HSE06+D3 predicts that monoclinic Li2TeIBr5 (Cm, no. 8) (+2% uniaxial strain along [100]) has a calculated energy gap of 2.75 eV.
MACE-MPA-0 (machine-learned potential) predicts that hexagonal InTi2N (P63/mmc, no. 194) has an E_form of -1.12 eV/atom.
r²SCAN gives zincblende beryllium sulphide (+1.5% biaxial strain in the (001) plane) a cell volume per atom of 14.7 A^3/atom.
GGA-PBEsol predicts that hexagonal AlTaZrC (P63mc, no. 186) (on the lattice of TiTaAlC) has a phonon-induced electrical resistivity parallel to the basal plane at 300 K of 11.85 micro-ohm cm, a c-axis electron-phonon resistivity at 300 K of 13.54 micro-ohm cm, an electron-phonon coupling constant λ of 0.194 and an electronic mean free path at T = 300 K of 15.30 nm.